Compound & Space group & System & Method & Remark & Result \\
\hline
gaseous Ru(C9H15O2)3 (C9H15O2 has SMILES CCCCC(C(C)=O)=C(C)[O-]) & - & from the crystal with space group P-1, 2 formula units per primitive cell, hypothetical packing copied from the Co analogue & rev-vdW-DF2 & - & permanent electric dipole moment (μ) 1.44 D \\
MoCl5 adsorbed on α-cristobalite SiO2(101) with 4.9 Si-CH3 per nm² & - & coverage 0.61 per nm², reacted: split into MoCH3Cl4 (with CH3 from the surface, unbound) and Cl (on Si), 1 Mo-Cl bond opened & rev-vdW-DF2//r2SCAN+rVV10 & not checked against measurements; other products may be lower & reactive adsorption energy from the gas (negative if exothermic) -0.26 eV \\
RuCp2 adsorbed on bare IrO2(110) & - & coverage 0.83 per nm², intact & rev-vdW-DF2 & partly dissociated, with a bond stretched by over 18%; distant slab atoms move, so it may depend on the cell's size; the thin slab distorts & shortest Ru(adsorbate)-Ir(surface) bond length 2.46 Å \\
3C-CSi & F-43m & manganese-on-silicon substitution, net spin moment: 2 μB for charge +1, 3 μB for charge 0 & r2SCAN meta-GGA & the carrier changes its orbital on the way; from an extrapolated curve; such barriers missed their lab check, and real ones can be far lower & Eb,n (classical, CC diagram, q = +1 before capture) 0.05 eV \\
θ-Al2O3 & C2/m & pair made of a hafnium-on-aluminum substitution and a vacant oxygen site, most favourable atomic arrangement for each defect charge & HSE06 hybrid DFT & the supercell may bias an open shell's anisotropy; not checked against measurements & lowest principal elastic dipole moment at charge 0 (positive sign: defect expands the lattice) 5.5 eV; intermediate principal elastic dipole component, charge 0 (sign convention: positive = expansive) 7.3 eV; largest principal value of the elastic dipole tensor in charge state 0 (positive for lattice expansion) 13.4 eV \\
amorphous In-Ga-Zn oxide (In:Ga:Zn = 1:2:1) & - & O atom (bonded to 1 In and 2 Ga; 3.79 Å from the defect) at interstitial H (charge +1; as a hydroxyl; nearest metals Ga at 2.3 Å, Ga at 2.4 Å, In at 2.8 Å, Ga at 2.9 Å and In at 3.0 Å) & r2SCAN meta-GGA & not checked against measurements; a learned potential made the glass; includes a lasting rearrangement of the glass; without the cell's charged background, about 0.2 eV higher per unit of positive charge; with the core hole its sign may differ & initial-state O 1s binding energy relative to the average for oxygen in the defect-free film -0.27 eV; change in the atom's initial-state O 1s binding energy on introducing the defect 0.03 eV \\
gas-phase abstraction ScCp2Cl + H → ScCp2 + HCl & - & - & transition-state theory with Eckart tunneling on ωB97M-V//ωB97X-D3(BJ) & not checked against measurements & log10 of the fraction of collisions leading to reaction at 100 °C (high-pressure limit) -6.0; log10 of the fraction of collisions leading to reaction at 200 °C (high-pressure limit) -5.1; log10 of the fraction of collisions leading to reaction at 300 °C (high-pressure limit) -4.5; log10 of the fraction of collisions leading to reaction at 400 °C (high-pressure limit) -4.1 \\
(OH + H)/Si(100)-(2×1) (one pair per dimer, all OH on one side of the row) & - & N atom (in C6H19AlN3; bonded to 2 C and Al; accepting an H bond from O) of reacted Al(NMe2)3 (turned into C6H19AlN3 (with H from the slab, on O)), θ = 0.85 nm⁻² & PBEsol ΔSCF on r2SCAN+rVV10 geometries & its lab check passed, but had no case like this; the surface is metastable, as it has a lower form; other products may be lower & binding energy Eb of the nitrogen 1s level with respect to the vacuum level of the surface without adsorbates (calibrated to one measured line) 402.89 eV \\
6-atom Pd cluster on the bare NiAl(110) surface & - & lowest total energy among the structures sampled, no cluster-surface reaction & RPBE & the same calculation in r2SCAN+rVV10 missed its lab check; a larger cell may hold a lower, longer shape; this method wrongly makes the bulk metal magnetic & energy per metal atom referenced to the bulk phase of the metal -0.19 eV \\
monoclinic HfO2 & P21/c & palladium-on-hafnium substitution, charge +2, spin 1, about C1 symmetry, nucleus: O with 3 Hf at 2.16 to 2.22 Å, 2.61 Å from the atom with the most spin & HSE06 hybrid DFT & - & p-projected spin magnetization within the atom's PAW sphere 0.648 electrons \\
reaction CHCHCHCHCH* + O* → CHCHCHCHC* + OH* on the Pt(111) surface & - & - & harmonic transition-state theory on RPBE//rev-vdW-DF2 & - & log10 of the site-normalized forward rate constant in s⁻¹ at unit coverages, 200 °C 0.9; log10 of the site-normalized forward rate constant in s⁻¹ at unit coverages, 300 °C 3.1; log10 of the site-normalized forward rate constant in s⁻¹ at unit coverages, 400 °C 4.6; common logarithm of the rate constant of the back reaction in s⁻¹ per site, at 300 °C and unit coverages 1.5 \\
rutile O2Ti & - & vacant titanium site, spin magnetic moments of 0 and 1 μB in charge states -2 and -3, respectively, metastable in charge state -3 & HSE06 hybrid DFT & one charge is never the lowest (negative U); an unsure charge correction; depends on the cell's size; the host also self-traps holes; such values missed their lab check & luminescence band width at 0 K for capture of a hole by the defect with charge -3 0.57 eV \\